| Crystal | Case | Functional | Remark | Removal energy at the easiest site found, with any ligands taken from the surface [eV] |
|---|---|---|---|---|
| clean p(2×2)-reconstructed Si(100) surface with asymmetric (buckled) dimers after uptake of 13.5 F atoms/nm² | removal of one surface atom as SiF4(g), 1.18 nm² surface cell | RPBE//r2SCAN+rVV10 | not checked against measurements; a rebuilt layer, which a real surface needn't reach; an upper bound | 0.89 |